{"formula": "MoNiAl10", "sg": "R-3", "case": "Co substituting for Ni, 1 in 4", "xc": "DFT-PBEsol", "substitution energy [eV]": -0.2}
{"formula": "macedonite (O₃PbTi)", "case": "Pt_Ti, 1 in 6", "xc": "PBE0-1/3", "theoretical widest DOS gap near the Fermi level EF [eV]": 4.697, "theoretical E_LUMO − E_HOMO [eV]": 4.697}
{"formula": "Sb4O2S2TeSe", "sg": "Cm", "xc": "r2SCAN+D3(BJ)", "remark": "doubtful: two programs disagree under rev-vdW-DF2", "theoretical energy band gap [eV]": 0.9}
{"formula": "(010) double perovskite La₂NiO₆Ru surface", "case": "5.6 Å film", "xc": "hybrid DFT (HSE06)", "remark": "doubtful: the run may have ended in a false, metastable or unconverged electronic or spin state", "net magnetization [Bohr magnetons per atom]": 0.2}
{"formula": "HfPtS₆Sn", "sg": "P3m1, #156", "case": "Pb_Sn, 1 in 4", "xc": "rVV10", "substitution energy [eV]": 1.3}
{"formula": "lithium niobate-type GeO₃Zn", "case": "Rh_Ge, 1 in 8", "xc": "hybrid DFT (HSE06)", "theoretical E_LUMO − E_HOMO [eV]": 1.686, "net magnetic moment of the simulation cell (spin only) [Bohr magnetons]": 1, "highest spin magnetic moment among all atomic sites [Bohr magnetons]": 0.620}
{"formula": "Hf₃Se₆Te₂Ti", "sg": "P2/m, #10", "case": "I_Se (next to 3 Hf), 1 in 24", "xc": "SevenNet-0 (machine-learned potential)", "remark": "doubtful: it includes the strain energy of another functional's geometry", "substitution energy [eV]": 0.4}
{"formula": "MoS₃Te₅W₃", "sg": "P1, #1", "case": "neutral V_S (site 3 of 3), 24-atom cell, from the pure elements", "xc": "r2SCAN+rVV10", "formation energy [eV]": 4.1}
{"formula": "Al₂NiO₄", "sg": "I4₁/amd, #141", "case": "Zn_Ni, 1 in 4", "xc": "HSEsol", "net magnetic moment of the simulation cell (spin only) [Bohr magnetons]": 6, "highest spin magnetic moment among all atomic sites [Bohr magnetons]": 1.764}
{"formula": "Pb4F7I", "sg": "Cmcm", "case": "neutral F vacancy (11-fold site), 24-atom cell, from the pure elements", "xc": "DFT (r2SCAN)", "formation energy [eV]": 5.2}
{"formula": "Cu₂In₃Y₃", "sg": "P-62m, #189", "xc": "PET-OMat-S (machine-learned potential)", "softest optical mode frequency at q = 0 (negative if unstable) [1/cm]": 74.06}
{"formula": "Hf3Zr2Se6Te4", "sg": "P3m1", "case": "V substituting for Zr (site 1 of 2), 1 in 6", "xc": "r2SCAN+D3(BJ)", "a-axis lattice constant [Å]": 3.817, "c-axis lattice parameter [Å]": 32.26, "average distance from the impurity site to the 6 nearest atoms [Å]": 2.690, "change in cell volume per atom [%]": -1.075}
{"formula": "Zr3SiO8", "sg": "I-42m", "case": "S substituting for O (4-fold site), 1 in 32", "xc": "DFT (r2SCAN)", "substitution energy [eV]": 4.6}
{"formula": "(100) AmClO surface", "sg": "P4/nmm, #129", "case": "3.9 Å film", "xc": "DFT-PBEsol", "surface energy per unit area [J/m2]": 0.4}
{"formula": "CdPbTa2O7", "sg": "Imma", "xc": "DFT (r2SCAN)", "conduction-band effective mass [m0]": 0.78}
{"formula": "Cu₃S₃TeV", "sg": "R3m, #160", "case": "Bi_Te, 1 in 4", "xc": "PET-MAD-S 1.6 (machine-learned potential)", "substitution energy [eV]": 1.5}
{"formula": "(10-11) Ta₇V₆ surface", "sg": "R-3m, #166", "case": "12.9 Å film", "xc": "BEEF-vdW", "remark": "doubtful: it includes the strain energy of another functional's geometry", "surface energy per unit area [J/m2]": 2.7}
{"formula": "(100) O₆ScTaZr surface", "sg": "P4₂nm, #102", "case": "9.6 Å film", "xc": "DFT (r2SCAN)", "theoretical direct gap Eg,dir [eV]": 4.065}
{"formula": "Fe₂PdRh", "sg": "P4/mmm, #123", "case": "Li_Pd, 1 in 8", "xc": "SevenNet-0 (machine-learned potential)", "substitution energy [eV]": -0.1}
{"formula": "GeSi₅", "sg": "C2, #5", "case": "neutral Si_Ge, 48-atom cell, Ge-rich", "xc": "DFT (LDA)", "remark": "doubtful: it includes the strain energy of another functional's geometry", "formation energy [eV]": 0.0}
{"formula": "(100) ordered Mg₀.₂Zn₀.₈Se surface", "sg": "I-4, #82", "case": "4.5 Å film", "xc": "r2SCAN+D4+SOC", "remark": "doubtful: it includes the strain energy of another functional's geometry", "surface energy per unit area [J/m2]": 0.7}
{"formula": "UPt3", "sg": "P63/mmc", "case": "(0001) surface, 9.9 Å film", "xc": "DFT (LDA)", "net magnetization [Bohr magnetons per atom]": 0.3}
{"formula": "Ti12RuSi23", "sg": "P2", "xc": "DFT-PBEsol", "DOS within ~0.4 eV of EF [states/eV per atom]": 0.424}
{"formula": "La₄Ni₃PtSn₂", "sg": "Cm, #8", "xc": "MACE-MPA-0 (machine-learned potential)", "formation energy per atom [eV atom⁻¹]": -0.7}